Calculated properties

## LaScRhSi2 (I-4m2), (100) surface, 6.2 Å film
HISS results
density of states N(E) averaged over approximately E_F ± 0.2 eV: 0.404 states/eV per atom

## Pb2FeLiO6, film with its surfaces parallel to the (010) planes, thickness ≈ 8 Å, indices referred to the ordered cell
DFT-PBEsol results
remark: not the ground state
density of states N(E) averaged over approximately E_F ± 0.2 eV: 0.224 states/eV per atom
DOS spin polarization near E_F: 8.46 %
maximum site-projected spin moment: 2.870 μB